Calculations on a free pair of neutral chromium and iridium atoms (lowest-energy electronic solution found, head-on encounter, energy as E_CM) with scalar-relativistic ωB97M-V (remark: not checked against measurements; lacks spin-orbit coupling, which matters here) yield a distance of closest approach (at 1 eV) of 1.699 Å, a distance of closest approach (at 3 eV) of 1.607 Å, a distance of closest approach (at 10 eV) of 1.454 Å, a distance of closest approach (at 30 eV) of 1.279 Å and a distance of closest approach (at 100 eV) of 1.059 Å.

Calculations on an isolated pair of neutral Cu and Cs atoms (lowest electronic state found, head-on collision, by centre-of-mass energy) with scalar-relativistic LDA (remark: not checked against measurements) yield a distance of closest approach (at 1000 eV) of 0.640 Å and a distance of closest approach (at 3000 eV) of 0.4581 Å.

Calculations on a free pair of neutral arsenic and technetium atoms (lowest-energy electronic solution found, head-on encounter, energy as E_CM) with scalar-relativistic r2SCAN (remark: not checked against measurements) yield a distance of closest approach (at 300 eV) of 0.862 Å, a distance of closest approach (at 1000 eV) of 0.623 Å and a distance of closest approach (at 3000 eV) of 0.4499 Å.

With scalar-relativistic LDA, we obtain for a free pair of neutral iron and arsenic atoms (lowest-energy electronic solution found, head-on encounter, energy as E_CM) (remark: not checked against measurements) a distance of closest approach (at 1000 eV) of 0.548 Å and a distance of closest approach (at 3000 eV) of 0.3862 Å.

With scalar-relativistic ωB97M-V, we obtain for a free pair of neutral palladium and indium atoms (lowest-energy electronic solution found, head-on encounter, energy as E_CM) (remark: not checked against measurements) a distance of closest approach (at 1 eV) of 1.981 Å, a distance of closest approach (at 3 eV) of 1.883 Å, a distance of closest approach (at 10 eV) of 1.704 Å, a distance of closest approach (at 30 eV) of 1.488 Å, a distance of closest approach (at 100 eV) of 1.217 Å and a distance of closest approach (at 300 eV) of 0.959 Å.

With scalar-relativistic r2SCAN, we obtain for a free pair of neutral hafnium and rhenium atoms (lowest-energy electronic solution found, head-on encounter, energy as E_CM) (remark: not checked against measurements) a distance of closest approach (at 300 eV) of 0.972 Å, a distance of closest approach (at 1000 eV) of 0.753 Å and a distance of closest approach (at 3000 eV) of 0.575 Å.

With scalar-relativistic MP2, we obtain for a free pair of neutral nitrogen and lead atoms (lowest-energy electronic solution found, head-on encounter, energy as E_CM) (remark: not checked against measurements) a distance of closest approach (at 1000 eV) of 0.4874 Å and a distance of closest approach (at 3000 eV) of 0.325 Å.

With scalar-relativistic PBE0, we obtain for a free pair of neutral helium and rhodium atoms (lowest-energy electronic solution found, head-on encounter, energy as E_CM) (remark: not checked against measurements) a distance of closest approach (at 1 eV) of 1.508 Å, a distance of closest approach (at 3 eV) of 1.296 Å, a distance of closest approach (at 10 eV) of 1.068 Å, a distance of closest approach (at 30 eV) of 0.853 Å, a distance of closest approach (at 100 eV) of 0.622 Å and a distance of closest approach (at 300 eV) of 0.4404 Å.

With scalar-relativistic Hartree-Fock, we obtain for a free pair of neutral germanium and hafnium atoms (lowest-energy electronic solution found, head-on encounter, energy as E_CM) (remark: not checked against measurements) a distance of closest approach (at 300 eV) of 0.888 Å, a distance of closest approach (at 1000 eV) of 0.662 Å and a distance of closest approach (at 3000 eV) of 0.4854 Å.

Calculations on a free pair of neutral phosphorus and gallium atoms (lowest-energy electronic solution found, head-on encounter, energy as E_CM) with scalar-relativistic r2SCAN (remark: not checked against measurements) yield a distance of closest approach (at 1 eV) of 1.692 Å, a distance of closest approach (at 3 eV) of 1.589 Å, a distance of closest approach (at 10 eV) of 1.408 Å, a distance of closest approach (at 30 eV) of 1.180 Å, a distance of closest approach (at 100 eV) of 0.907 Å and a distance of closest approach (at 300 eV) of 0.694 Å.

Calculations on a free pair of neutral lithium and tantalum atoms (lowest-energy electronic solution found, head-on encounter, energy as E_CM) with scalar-relativistic ωB97M-V (remark: not checked against measurements; lacks spin-orbit coupling, which matters here) yield a distance of closest approach (at 1 eV) of 1.830 Å, a distance of closest approach (at 3 eV) of 1.592 Å, a distance of closest approach (at 10 eV) of 1.248 Å, a distance of closest approach (at 30 eV) of 1.000 Å and a distance of closest approach (at 100 eV) of 0.741 Å.

With scalar-relativistic r2SCAN, we obtain for a free pair of neutral silver and iridium atoms (lowest-energy electronic solution found, head-on encounter, energy as E_CM) (remark: not checked against measurements) a distance of closest approach (at 300 eV) of 0.975 Å, a distance of closest approach (at 1000 eV) of 0.740 Å and a distance of closest approach (at 3000 eV) of 0.545 Å.

Calculations on a free pair of neutral lanthanum and tungsten atoms (lowest-energy electronic solution found, head-on encounter, energy as E_CM) with scalar-relativistic LDA (remark: not checked against measurements; lacks spin-orbit coupling, which matters here) yield a distance of closest approach (at 1 eV) of 1.790 Å, a distance of closest approach (at 3 eV) of 1.743 Å, a distance of closest approach (at 10 eV) of 1.632 Å, a distance of closest approach (at 30 eV) of 1.467 Å and a distance of closest approach (at 100 eV) of 1.232 Å.

Calculations on a free pair of neutral strontium and gold atoms (lowest-energy electronic solution found, head-on encounter, energy as E_CM) with scalar-relativistic ωB97M-V (remark: not checked against measurements) yield a distance of closest approach (at 1 eV) of 2.092 Å, a distance of closest approach (at 3 eV) of 1.965 Å, a distance of closest approach (at 10 eV) of 1.737 Å, a distance of closest approach (at 30 eV) of 1.485 Å, a distance of closest approach (at 100 eV) of 1.204 Å and a distance of closest approach (at 300 eV) of 0.962 Å.

Calculations on an isolated pair of neutral Sn and Sb atoms (lowest electronic state found, head-on collision, by centre-of-mass energy) with scalar-relativistic LDA (remark: not checked against measurements) yield a distance of closest approach (at 1 eV) of 1.962 Å, a distance of closest approach (at 3 eV) of 1.887 Å, a distance of closest approach (at 10 eV) of 1.726 Å, a distance of closest approach (at 30 eV) of 1.508 Å, a distance of closest approach (at 100 eV) of 1.235 Å and a distance of closest approach (at 300 eV) of 0.992 Å.

Calculations on an isolated pair of neutral Co and As atoms (lowest electronic state found, head-on collision, by centre-of-mass energy) with scalar-relativistic CCSD(T) (remark: not checked against measurements; less sure, as one determinant describes the pair poorly) yield a distance of closest approach (at 100 eV) of 0.997 Å.

Calculations on an isolated pair of neutral He and Tc atoms (lowest electronic state found, head-on collision, by centre-of-mass energy) with scalar-relativistic Hartree-Fock (remark: not checked against measurements) yield a distance of closest approach (at 1 eV) of 2.027 Å, a distance of closest approach (at 3 eV) of 1.545 Å, a distance of closest approach (at 10 eV) of 1.171 Å, a distance of closest approach (at 30 eV) of 0.897 Å, a distance of closest approach (at 100 eV) of 0.636 Å and a distance of closest approach (at 300 eV) of 0.4438 Å.

With scalar-relativistic CCSD(T), we obtain for a free pair of neutral nitrogen and silver atoms (lowest-energy electronic solution found, head-on encounter, energy as E_CM) (remark: not checked against measurements) a distance of closest approach (at 1000 eV) of 0.4358 Å and a distance of closest approach (at 3000 eV) of 0.2814 Å.

Calculations on a free pair of neutral chromium and rhenium atoms (lowest-energy electronic solution found, head-on encounter, energy as E_CM) with scalar-relativistic Hartree-Fock (remark: not checked against measurements; lacks spin-orbit coupling, which matters here) yield a distance of closest approach (at 10 eV) of 1.620 Å, a distance of closest approach (at 30 eV) of 1.319 Å and a distance of closest approach (at 100 eV) of 1.056 Å.

With scalar-relativistic Hartree-Fock, we obtain for an isolated pair of neutral F and Re atoms (lowest electronic state found, head-on collision, by centre-of-mass energy) (remark: not checked against measurements; lacks spin-orbit coupling, which matters here) a distance of closest approach (at 1 eV) of 1.530 Å, a distance of closest approach (at 3 eV) of 1.470 Å, a distance of closest approach (at 10 eV) of 1.334 Å, a distance of closest approach (at 30 eV) of 1.136 Å and a distance of closest approach (at 100 eV) of 0.899 Å.

Calculations on a free pair of neutral oxygen and palladium atoms (lowest-energy electronic solution found, head-on encounter, energy as E_CM) with scalar-relativistic Hartree-Fock (remark: not checked against measurements) yield a distance of closest approach (at 3000 eV) of 0.2931 Å.

Calculations on a free pair of neutral lithium and tungsten atoms (lowest-energy electronic solution found, head-on encounter, energy as E_CM) with scalar-relativistic r2SCAN (remark: not checked against measurements) yield a distance of closest approach (at 300 eV) of 0.533 Å, a distance of closest approach (at 1000 eV) of 0.3487 Å and a distance of closest approach (at 3000 eV) of 0.219 Å.

With scalar-relativistic Hartree-Fock, we obtain for a free pair of neutral nickel and rubidium atoms (lowest-energy electronic solution found, head-on encounter, energy as E_CM) (remark: not checked against measurements) a distance of closest approach (at 3 eV) of 2.264 Å, a distance of closest approach (at 10 eV) of 1.656 Å, a distance of closest approach (at 30 eV) of 1.308 Å, a distance of closest approach (at 100 eV) of 1.021 Å, a distance of closest approach (at 300 eV) of 0.803 Å and a distance of closest approach (at 1000 eV) of 0.588 Å.

Calculations on a free pair of neutral iodine and platinum atoms (lowest-energy electronic solution found, head-on encounter, energy as E_CM) with scalar-relativistic LDA (remark: not checked against measurements; lacks spin-orbit coupling, which matters here) yield a distance of closest approach (at 1 eV) of 1.877 Å, a distance of closest approach (at 3 eV) of 1.821 Å, a distance of closest approach (at 10 eV) of 1.691 Å, a distance of closest approach (at 30 eV) of 1.508 Å and a distance of closest approach (at 100 eV) of 1.262 Å.

With scalar-relativistic LDA, we obtain for a free pair of neutral niobium and barium atoms (lowest-energy electronic solution found, head-on encounter, energy as E_CM) (remark: not checked against measurements) a distance of closest approach (at 1 eV) of 1.997 Å, a distance of closest approach (at 3 eV) of 1.907 Å, a distance of closest approach (at 10 eV) of 1.737 Å, a distance of closest approach (at 30 eV) of 1.518 Å, a distance of closest approach (at 100 eV) of 1.238 Å and a distance of closest approach (at 300 eV) of 0.971 Å.

With scalar-relativistic LDA, we obtain for a free pair of neutral rubidium and rhodium atoms (lowest-energy electronic solution found, head-on encounter, energy as E_CM) (remark: not checked against measurements) a distance of closest approach (at 1 eV) of 1.776 Å, a distance of closest approach (at 3 eV) of 1.702 Å, a distance of closest approach (at 10 eV) of 1.558 Å, a distance of closest approach (at 30 eV) of 1.367 Å, a distance of closest approach (at 100 eV) of 1.124 Å and a distance of closest approach (at 300 eV) of 0.901 Å.

With scalar-relativistic ωB97M-V, we obtain for a free pair of neutral helium and mercury atoms (lowest-energy electronic solution found, head-on encounter, energy as E_CM) (remark: not checked against measurements) a distance of closest approach (at 1000 eV) of 0.3083 Å and a distance of closest approach (at 3000 eV) of 0.1874 Å.

With scalar-relativistic LDA, we obtain for an isolated pair of neutral Al and Co atoms (lowest electronic state found, head-on collision, by centre-of-mass energy) (remark: not checked against measurements) a distance of closest approach (at 1000 eV) of 0.441 Å and a distance of closest approach (at 3000 eV) of 0.2923 Å.

Calculations on a homonuclear pair of neutral calcium atoms in isolation (lowest-energy electronic solution found, head-on encounter, energy as E_CM) with scalar-relativistic Hartree-Fock (remark: not checked against measurements) yield a distance of closest approach (at 1 eV) of 2.960 Å, a distance of closest approach (at 3 eV) of 2.418 Å, a distance of closest approach (at 10 eV) of 1.796 Å, a distance of closest approach (at 30 eV) of 1.384 Å, a distance of closest approach (at 100 eV) of 0.996 Å and a distance of closest approach (at 300 eV) of 0.730 Å.

Calculations on a free pair of neutral boron and niobium atoms (lowest-energy electronic solution found, head-on encounter, energy as E_CM) with scalar-relativistic CCSD(T) (remark: not checked against measurements) yield a distance of closest approach (at 1000 eV) of 0.3775 Å and a distance of closest approach (at 3000 eV) of 0.2333 Å.

Calculations on a free pair of neutral vanadium and nickel atoms (lowest-energy electronic solution found, head-on encounter, energy as E_CM) with scalar-relativistic Hartree-Fock (remark: not checked against measurements) yield a distance of closest approach (at 3 eV) of 1.970 Å, a distance of closest approach (at 10 eV) of 1.536 Å, a distance of closest approach (at 30 eV) of 1.185 Å, a distance of closest approach (at 100 eV) of 0.920 Å, a distance of closest approach (at 300 eV) of 0.705 Å and a distance of closest approach (at 1000 eV) of 0.514 Å.

Calculations on an isolated pair of neutral Ge and Ag atoms (lowest electronic state found, head-on collision, by centre-of-mass energy) with scalar-relativistic Hartree-Fock (remark: not checked against measurements) yield a distance of closest approach (at 1 eV) of 2.031 Å, a distance of closest approach (at 3 eV) of 1.868 Å, a distance of closest approach (at 10 eV) of 1.618 Å, a distance of closest approach (at 30 eV) of 1.375 Å, a distance of closest approach (at 100 eV) of 1.115 Å and a distance of closest approach (at 300 eV) of 0.880 Å.